Computed values

According to HSE06, the complex formed by Mg substituting for In and a P-site vacancy (Mg_In–V_P) in ZB indium(III) phosphide (charge +1, spin 1/2, about C3v symmetry, nucleus: P with 4 In at 2.55 to 2.56 Å, 6.29 Å from the atom with the most spin, mean of 3 alike) (remark: this charge is never the stable one; the isotropic part lacks core polarization) has a ³¹P A-tensor principal component of least magnitude of 8.72 MHz, an intermediate-magnitude principal value of the ³¹P hyperfine tensor of 8.89 MHz and a largest-magnitude principal value of the ³¹P hyperfine tensor of 16.9 MHz.
At the r2SCAN level, an O atom (bonded to 2 In and 2 Zn; 3.91 Å from the defect) at interstitial H (charge -1; as a hydroxyl; nearest metals In at 2.2 Å, In at 2.5 Å, Zn at 2.5 Å, In at 2.9 Å and Zn at 3.2 Å) in a-In-Zn-O (cation ratio In:Zn = 2:1) (remark: not checked against measurements; a learned potential made the glass; it may ionize in a larger cell; metals trap two of the electrons, and in HSE06 such forms are almost never as stable as charge +1; without the cell's charged background, about 0.2 eV higher per unit of positive charge; with the core hole its sign may differ) shows an O 1s binding energy shift in the initial-state approximation, relative to the O mean in the pristine film of 0.21 eV and an O 1s binding energy shift in the initial-state approximation, relative to the same atom without the defect of 0.07 eV.
At the rev-vdW-DF2 level, an isolated Si adatom on H-covered Ru(0001) (1 ML H, fcc sites) (remark: not checked against measurements) shows an adatom adsorption energy, E_ads = E(slab+atom) − E(slab) − E(atom) of -4.664 eV.
At the HISS level, Al on Si's site next to a vacancy of C in 4H-SiC in P63mc (on the hexagonal site of Si and the quasi-cubic site of C, net spin 0 μB at charge -1 and 1 μB at charge -2, in a metastable form at charge -1) (remark: the spin is unsure; a lower electronic state was found; such values missed their lab check) shows a reorganization energy in charge state -1, from the optimized geometry of charge state -2 of 0.64 eV, a Huang–Rhys factor for lattice relaxation after the charge-state change -2 → -1, evaluated in charge state -1 of 17, an energy of the effective phonon mode at charge -1, 1D configuration coordinate for the -1/-2 transition of 34 meV, a reorganization energy in charge state -2, from the optimized geometry of charge state -1 of 0.62 eV, a Huang–Rhys factor for lattice relaxation after the charge-state change -1 → -2, evaluated in charge state -2 of 16 and an energy of the effective phonon mode at charge -2, 1D configuration coordinate for the -1/-2 transition of 35 meV.
According to harmonic transition-state theory on RPBE//rev-vdW-DF2, the reaction AlCpI2* → AlCpI* + I* on Al-terminated NiAl(100) (remark: an adsorbate's ring lies on the surface, and has nearly left its metal) has a log10 of the forward rate coefficient in s⁻¹ at 200 °C of 11.6, a log10 of the forward rate coefficient in s⁻¹ at 300 °C of 11.7, a log10 of the forward rate coefficient in s⁻¹ at 400 °C of 11.8 and a lg(k_rev/s⁻¹) at 300 °C, site-normalised, unit coverages of 8.8.
According to r2SCAN, interstitial Mo in amorphous Sc2O3 (in the 0 charge state, mean over the most stable site of each cell) (remark: a learned potential made the glass) has a Mo Bader charge of 0.66 e and a N↑ − N↓ of 2 μB.
According to r2SCAN+rVV10, a vacuum-separated HfO2 (210) slab containing 3 cation planes and constructed from the antipolar orthorhombic structure (space group Pbca) (bare slab, Miller indices for a 10.0 × 5.2 × 5.0 Å cell) (remark: not checked against measurements; it may have no barrier to the lower form; only metastable) has an absolute electrostatic potential energy difference between the vacuum regions on either side of the slab of 0.27 eV.
According to ωB97X-D3(BJ), the reactant complex of the gas-phase abstraction Al(CH3CH(CH3)O)(CH3)2 + NH2 → Al(CH3CH(CH3)O)(CH2)(CH3) + NH3 (spin-1/2 state) has a d(C–H) for the bond broken by the reaction of 1.09 Å, a MBO(C–H) for the bond broken during the reaction of 0.95, a N-H bond distance (bond that forms during the reaction) of 3.24 Å and a bond order (Mayer) of the N–H bond formed on going from reactants to products of 0.00.
At the rev-vdW-DF2 level, the bond-breaking step that turns adsorbed CH3OH into adsorbed CH2OH plus hydrogen adatom on Si/Ti-terminated Ti5Si3(0001) (remark: the program warned about an electronic state) shows a breaking C-H bond distance at the TS of 1.46 Å, a rigid-slab imaginary frequency at the first-order saddle point, given as a positive number of 925 cm⁻¹, a transition-state net Bader charge of the adsorbate of -0.46 e and an E_ZPE(TS) − E_ZPE(IS) of -0.17 eV.
At the r2SCAN level, the Si-H pair (Si on Mo's site and interstitial H) in Mo in Im-3m (108-site supercell, 4.75 Å apart, sharing 1 host neighbour, H beside 4 Mo) shows a change in total relaxation volume on association of the two defects of 0.0 Å3, a maximum host-atom displacement of 0.13 Å, a net Bader charge of silicon of -0.54 e, a closest Si-Mo contact of 2.74 Å, an off-centre shift of silicon relative to its lattice site of 0.00 Å and a net Bader charge of hydrogen of -0.53 e.
At the LAK with a full core hole on r2SCAN geometries level, an O atom (neighbours Zn at 1.83 Å (which has 3 O), Ga at 1.85 Å (4 O), Ga at 2.15 Å (5 O)) in a-InGaZnO4 at a low density of 4.75 g/cm³ (quenched structure 8, no defects, broadening of 1 eV, energy axis shifted so the ZnO peak matches experiment) (remark: such values missed their lab check; a learned potential made the glass) shows an O K-edge XANES onset energy at σ = 0.25 Mb of 530.74 eV, a center of mass of the O K-edge XAS spectrum between 528 and 548 eV of 538.43 eV, an O K-edge XANES peak energy (peak 1 of 4) of 533.2 eV, a photon energy of O K-edge absorption peak 2 of 4 of 537.3 eV, an energy of the 3rd of 4 absorption maxima at the oxygen K edge of 539.2 eV and an O K-edge XAS peak position (4th of 4 peaks) of 543.9 eV.
According to r2SCAN, an O atom (bonded to 2 Ga and 1 Zn; 2.85 Å from the defect) at interstitial H (charge -1; as H on metal; nearest metals Ga at 1.6 Å, Zn at 2.3 Å, Zn at 2.4 Å, Ga at 2.7 Å and Zn at 3.1 Å) in In-Ga-Zn oxide (amorphous, 1:3:2 metal atomic ratio) (remark: not checked against measurements; a learned potential made the glass; usually not the lowest form at this charge; without the cell's charged background, about 0.2 eV higher per unit of positive charge; with the core hole its sign may differ) has an O 1s binding energy shift in the initial-state approximation, relative to the O mean in the pristine film of -0.31 eV and an O 1s binding energy shift in the initial-state approximation, relative to the same atom without the defect of -0.33 eV.